Calculated properties

| Formula | System | Method | Remark | Shift of the electron barrier (positive if the effective work function rises) [eV] |
|---|---|---|---|---|
| La on Hf's site in a stack of amorphous HfO2 between TiN(001) electrodes with 5.2 more O per nm² | 2.9 Å from the electrode's outer plane at interface 1, at a site bonded to 1 N + 7 O, 8.6×10¹³ per cm² | r2SCAN meta-GGA | one site in one model; includes a wider rearrangement of the stack; only its sign was checked against measurements | -0.15 |
| Ti3AlC(001)/m-HfO2(001)/Ti3AlC(001) stack with an interstitial H | 1.8 Å from the outermost atomic plane of the electrode at interface 1, 7.5×10¹³ cm⁻² | HSE06 hybrid DFT | one site in one model; run without spin; only its sign was checked against measurements | 0.02 |